First-principles data

Within MVS, a neutral Si self-interstitial (Si_i) in tetragonal Hf2RuSi2 (P4/mbm) (30-atom cell) is found to have a density of states within about 0.4 eV of the Fermi level of 0.346 states/eV per atom.